Crystal & Symmetry & System & Method & Remark & Result \\
\hline
ZnN$_{6}$ & P1 & Zn-site Ag (AgZn), 1 in 4 & SCAN & - & M$_{tot}$ per cell 1 μB; largest local magnetic moment (spin contribution) 0.325 μB \\
keatite (SiO$_{2}$) & - & Si-site Al (AlSi) (site 1 of 2), 1 in 12 & PBEsol+D3(BJ) & - & M$_{tot}$ per cell 1 μB; largest local magnetic moment (spin contribution) 0.098 μB \\
cryolite (AlNa$_{3}$F$_{6}$) & - & Al-site Pb (PbAl), 1 in 4 & WC & - & M$_{tot}$ per cell 1 μB; largest local magnetic moment (spin contribution) 0.310 μB \\
Re$_{2}$K$_{4}$OCl$_{10}$ & Fmmm & Re-site W (WRe), 1 in 4 & MS1 & not the ground state & M$_{tot}$ per cell 5 μB; largest local magnetic moment (spin contribution) 1.682 μB \\
YHfCoAs2 & P63mc & neutral As-on-Co antisite, 30-atom cell & r2SCAN meta-GGA & doubtful: the moment doesn't fit the electron count, so bands are partly filled on this k-mesh & M$_{tot}$ per cell 1.339 μB; largest local magnetic moment (spin contribution) 0.648 μB \\
GeS & - & Ge-site In (InGe) in a sheet, 1 in 16 & r2SCAN meta-GGA & - & M$_{tot}$ per cell 1 μB; largest local magnetic moment (spin contribution) 0.215 μB \\
CoLaSrH$_{6}$ & F$\bar{4}$3m & neutral vacant La site (VLa), 36-atom cell & DFT (PBEsol) & doubtful & M$_{tot}$ per cell 0.000 μB \\
SnNb$_{4}$Se$_{8}$ & F$\bar{4}$3m & Sn-site As (AsSn), 1 in 4 & DFT (PBEsol) & doubtful: the moment doesn't fit the electron count, so bands are partly filled on this k-mesh & M$_{tot}$ per cell 0.699 μB; largest local magnetic moment (spin contribution) 0.165 μB \\
rock-salt BaO & - & Ba-site Ce (CeBa), 25% Ce & TM & doubtful: the moment doesn't fit the electron count, so bands are partly filled on this k-mesh & M$_{tot}$ per cell 1.199 μB; largest local magnetic moment (spin contribution) 1.009 μB \\
Al$_{3}$GaN$_{4}$ & I$\bar{4}$2m & N-site C (CN), 1 in 20 & r2SCAN meta-GGA & - & M$_{tot}$ per cell 1 μB; largest local magnetic moment (spin contribution) 0.437 μB \\
Pt$_{5}$Pu & F$\bar{4}$3m & Pt-site Au (AuPt) (6-fold site), 1 in 20 & BEEF-vdW & not the ground state; doubtful & M$_{tot}$ per cell 16.54 μB \\
TaY$_{3}$O$_{7}$ & Cmcm & Ta-site Hf (HfTa), 1 in 4 & DFT-LDA & doubtful & M$_{tot}$ per cell 0.142 μB; largest local magnetic moment (spin contribution) 0.052 μB \\
PtNa$_{2}$Te$_{2}$ & Cmc2$_{1}$ & Te-site As (AsTe) (5-fold site), 1 in 12 & DFT (PBEsol) & doubtful: the moment doesn't fit the electron count, so bands are partly filled on this k-mesh & M$_{tot}$ per cell 0.778 μB; largest local magnetic moment (spin contribution) 0.178 μB \\
Ca$_{3}$NSb & P6$_{3}$/mmc & Sb-site Sn (SnSb), 1 in 6 & DFT (PBEsol) & doubtful & M$_{tot}$ per cell 0.106 μB; largest local magnetic moment (spin contribution) 0.012 μB \\
In$_{5}$NP$_{4}$ & Cm & neutral vacant P site (VP) (site 3 of 4), 30-atom cell & DFT-LDA & doubtful & M$_{tot}$ per cell 0.057 μB; largest local magnetic moment (spin contribution) 0.008 μB \\
GeSi5 & P-6m2 & Ga substituting for Si (site 2 of 5), 1 in 40 & r2SCAN+rVV10 & doubtful: the moment doesn't fit the electron count, so bands are partly filled on this k-mesh & M$_{tot}$ per cell 0.523 μB; largest local magnetic moment (spin contribution) 0.052 μB \\
tavorite-type HFeSO$_{5}$ & - & neutral vacant S site (VS), 32-atom cell & LDA+U & not the ground state; doubtful: the moment doesn't fit the electron count, so bands are partly filled on this k-mesh & M$_{tot}$ per cell 19.42 μB; largest local magnetic moment (spin contribution) 4.309 μB \\
Nb$_{2}$AsP & P1 & neutral antisite P on the Nb sublattice (PNb) (site 1 of 4), 24-atom cell & r2SCAN meta-GGA & doubtful: the moment doesn't fit the electron count, so bands are partly filled on this k-mesh & M$_{tot}$ per cell 0.750 μB; largest local magnetic moment (spin contribution) 0.230 μB \\
MnFrSb & P4/nmm & Sb-site Si (SiSb), 1 in 8 & DFT (PBEsol) & doubtful: the moment doesn't fit the electron count, so bands are partly filled on this k-mesh & M$_{tot}$ per cell 0.744 μB; largest local magnetic moment (spin contribution) 3.815 μB \\
half-Heusler PtTiGe & F$\bar{4}$3m & Ge-site vanadium, 25% V & DFT (PBEsol) & doubtful & M$_{tot}$ per cell 1 μB \\
Ga$_{2}$PAs & Pmc2$_{1}$ & neutral vacant P site (VP) (site 1 of 2), 32-atom cell & r2SCAN meta-GGA & doubtful & M$_{tot}$ per cell 0.333 μB; largest local magnetic moment (spin contribution) 0.041 μB \\
2H-WS$_{2}$ & P6$_{3}$/mmc & W-site Ag (AgW), 1 in 8 & r2SCAN+D3(BJ) & doubtful & M$_{tot}$ per cell 0.271 μB; largest local magnetic moment (spin contribution) 0.040 μB \\
Mn$_{2}$La$_{3}$Sb$_{3}$O$_{14}$ & R$\bar{3}$m & Mn-site Ga (GaMn) (8-fold site), 1 in 4 & DFT (PBEsol) & doubtful: the moment doesn't fit the electron count, so bands are partly filled on this k-mesh & M$_{tot}$ per cell 14.29 μB; largest local magnetic moment (spin contribution) 4.225 μB \\
SnFeLaSrO$_{6}$ & Pc & Sn-site Al (AlSn), 1 in 4 & r2SCAN+rVV10 & not the ground state & M$_{tot}$ per cell 19 μB; largest local magnetic moment (spin contribution) 3.936 μB \\
stannite CdCu$_{2}$GeTe$_{4}$ & - & Cu-site Ti (TiCu), 1 in 8 & r2SCAN+rVV10 & doubtful: the moment doesn't fit the electron count, so bands are partly filled on this k-mesh & M$_{tot}$ per cell 1.471 μB; largest local magnetic moment (spin contribution) 1.362 μB \\
NbOBrI2 & C2 & Sn substituting for Nb, 16.7% Sn & DD-r2SCANH & doubtful & M$_{tot}$ per cell 0.000 μB; largest local magnetic moment (spin contribution) 0.114 μB \\
cubic antiperovskite Ca$_{3}$GeO & - & O-site Si (SiO), 1 in 8 & PBEsol+D3 & doubtful: the moment doesn't fit the electron count, so bands are partly filled on this k-mesh & M$_{tot}$ per cell 0.994 μB; largest local magnetic moment (spin contribution) 0.316 μB \\
Rb2NiCl5 & I4mm & Br substituting for Cl (site 2 of 2), 1 in 20 & r2SCAN meta-GGA & - & M$_{tot}$ per cell 4 μB; largest local magnetic moment (spin contribution) 0.880 μB \\
Bi$_{2}$MnSr & C2 & neutral vacant Mn site (VMn) (site 1 of 2), 32-atom cell & vdW-DF2 & doubtful: the moment doesn't fit the electron count, so bands are partly filled on this k-mesh & M$_{tot}$ per cell 3.254 μB; largest local magnetic moment (spin contribution) 3.508 μB \\
Zn$_{5}$Cd$_{2}$MgO$_{8}$ & Pm & neutral vacant Zn site (VZn) (site 3 of 5), 32-atom cell & DFT (PBEsol) & doubtful: the moment doesn't fit the electron count, so bands are partly filled on this k-mesh & M$_{tot}$ per cell 1 μB; largest local magnetic moment (spin contribution) 0.363 μB \\
χ-Co$_{3}$W & - & W-site Y (YW), 1 in 6 & DFT (PBEsol) & doubtful & M$_{tot}$ per cell 0.001 μB; spin polarization P close to the Fermi level -1.49 % \\
HgCd$_{2}$Mg$_{3}$S$_{6}$ & Cm & neutral vacant Mg site (VMg) (site 1 of 3), 36-atom cell & r2SCAN meta-GGA & - & M$_{tot}$ per cell 1.974 μB; largest local magnetic moment (spin contribution) 0.267 μB \\